Simulation summary

CuZn2AlTe4 (I-42m) was studied in QSGW, where its calculated energy band gap equals 2.95 eV. monoclinic ordered CuAlSe1.5S0.5 (C2) was studied in HSE06 hybrid DFT, where its calculated energy band gap equals 2.52 eV. Within HSE06 hybrid DFT, rhombohedral HoInTe2 (R-3m) (remark: 4f levels left out) is found to have a calculated energy band gap of 0.19 eV. tetragonal sulphuryl fluoride (P4_12_12) was studied in DD-RSH-CAM, where its calculated energy band gap equals 12.59 eV. monoclinic HfSe2S (P2_1/m) was studied in HSE06 hybrid DFT, where its calculated energy band gap equals 1.23 eV. Ag4Cu4Al8Te15S (P1) was studied in HSEsol, where its calculated energy band gap equals 2.07 eV. Within HSE06 hybrid DFT, orthorhombic Hf3InN (Cmcm) is found to have a calculated energy band gap of 0.00 eV. orthorhombic Ca23MnHf4O32 (Cmmm) was studied in r2SCAN0, where its calculated energy band gap equals 5.94 eV. Within r2SCAN meta-GGA, monoclinic Sc2CoSi2 (C2/m) is found to have a calculated energy band gap of 0.00 eV. Within HSE06 hybrid DFT, orthorhombic Ca3Ga2O6 (Pmc2_1) is found to have a calculated energy band gap of 4.23 eV. orthorhombic Y3IrO (Cmcm) was studied in r2SCAN meta-GGA, where its calculated energy band gap equals 0.00 eV. trigonal SrCrTeO6 (P312) was studied in HSE06 hybrid DFT, where its calculated energy band gap equals 2.92 eV.